{"formula": "Fr4SrCdTe4", "sg": "I222", "xc": "r2SCAN+rVV10", "shear modulus [GPa]": 4, "E [GPa]": 10}
{"formula": "InSe", "sg": "I4/mcm", "xc": "r2SCAN+rVV10", "shear modulus [GPa]": 21, "E [GPa]": 51}
{"formula": "MnZr2Se4", "sg": "C2/m", "xc": "r2SCAN", "shear modulus [GPa]": 38, "E [GPa]": 95}
{"formula": "DyCoGe", "sg": "Pnma", "xc": "r2SCAN", "shear modulus [GPa]": 66, "E [GPa]": 160}
{"formula": "NbN", "sg": "P-62m", "measured": "NbN (hexagonal): Young's modulus 480 GPa; NbN (phase not stated): shear modulus 156 GPa (isotropic average)", "xc": "r2SCAN", "shear modulus [GPa]": 177.7, "E [GPa]": 445}
{"formula": "Sn2V3S6", "sg": "R-3", "xc": "r2SCAN", "shear modulus [GPa]": 34, "E [GPa]": 85}
{"formula": "YMn3O5", "sg": "R3m", "xc": "r2SCAN", "shear modulus [GPa]": 45, "E [GPa]": 123}
{"formula": "SnGe7P16", "sg": "P2/m", "xc": "r2SCAN", "shear modulus [GPa]": 15, "E [GPa]": 35}
{"formula": "Zr4MoC5", "sg": "R-3m", "xc": "r2SCAN", "shear modulus [GPa]": 179, "E [GPa]": 434}
{"formula": "PSe2", "sg": "P2_1", "xc": "r2SCAN+rVV10", "shear modulus [GPa]": 9, "E [GPa]": 23}
{"formula": "NiCoGeO4", "sg": "Imma", "xc": "r2SCAN+U", "shear modulus [GPa]": 84, "E [GPa]": 222}
{"formula": "Al2WMoO4Cl8", "sg": "C2/m", "xc": "r2SCAN+U+rVV10", "shear modulus [GPa]": 32, "E [GPa]": 78}
{"formula": "Pd7Te", "sg": "Fm-3m", "xc": "r2SCAN", "shear modulus [GPa]": 26, "E [GPa]": 73}
{"formula": "AgInCr4Se8", "sg": "F-43m", "xc": "r2SCAN", "shear modulus [GPa]": 28, "E [GPa]": 74}
{"formula": "NaRuO3", "sg": "R-3", "xc": "r2SCAN", "shear modulus [GPa]": 38, "E [GPa]": 100}
{"formula": "P8Se3S17", "sg": "C2", "xc": "r2SCAN", "shear modulus [GPa]": 9, "E [GPa]": 21}
{"formula": "TiV2N3", "sg": "Immm", "xc": "r2SCAN", "shear modulus [GPa]": 184, "E [GPa]": 449}
{"formula": "KAg5Te3", "sg": "P4_2/mnm", "xc": "r2SCAN+rVV10", "shear modulus [GPa]": 12, "E [GPa]": 33}
{"formula": "Ba2NiO4", "sg": "I4/mmm", "xc": "r2SCAN", "shear modulus [GPa]": 48, "E [GPa]": 123}
{"formula": "CaAl2C2", "sg": "P-3m1", "xc": "r2SCAN", "shear modulus [GPa]": 117, "E [GPa]": 271}
{"formula": "Mo3ReO12", "sg": "P31m", "xc": "r2SCAN+U", "shear modulus [GPa]": 51.5, "E [GPa]": 136}
{"formula": "RbSb", "sg": "P2_12_12_1", "xc": "r2SCAN+rVV10", "shear modulus [GPa]": 6, "E [GPa]": 16}
{"formula": "MnAlSi", "sg": "P4/nmm", "xc": "r2SCAN", "shear modulus [GPa]": 82, "E [GPa]": 204}
{"formula": "V2O5", "sg": "C2/m", "xc": "r2SCAN+rVV10", "shear modulus [GPa]": 30, "E [GPa]": 77}
{"formula": "Li2CoPt6Ga3", "sg": "I4/mmm", "xc": "r2SCAN", "shear modulus [GPa]": 77, "E [GPa]": 203}
{"formula": "AlB4O6N", "sg": "F-43m", "xc": "r2SCAN", "shear modulus [GPa]": 209, "E [GPa]": 501}
{"formula": "NaSrSb", "sg": "P-62m", "xc": "r2SCAN+rVV10", "shear modulus [GPa]": 25, "E [GPa]": 59}
{"formula": "AlOsO4", "sg": "P2_1/c", "xc": "r2SCAN", "shear modulus [GPa]": 129, "E [GPa]": 330}
{"formula": "Cu2WReO6", "sg": "R-3", "xc": "r2SCAN+U", "shear modulus [GPa]": 82, "E [GPa]": 220}
{"formula": "InZr3F13", "sg": "R-3m", "xc": "r2SCAN+rVV10", "shear modulus [GPa]": 23.9, "E [GPa]": 60.1}
{"formula": "ScTiTa2B8", "sg": "Pmmm", "xc": "r2SCAN", "shear modulus [GPa]": 251.2, "E [GPa]": 578}
{"formula": "RuReO6", "sg": "R-3", "xc": "r2SCAN", "shear modulus [GPa]": 85, "E [GPa]": 155}